Calculated properties

interstitial H in amorphous InGaZnO4 of low density (5.24 g/cm³), charge +1, as a hydroxyl whose O is bonded to Ga at 1.87 Å, Zn at 2.00 Å, with the next O 1.93 Å from H | r2SCAN meta-GGA (remark: a learned potential made the glass; this method's wavenumbers just missed their lab check) | ν_O-H (harmonic) 3500 cm-1 | O–H bond distance 0.977 Å | Bader atomic charge of H 0.61 e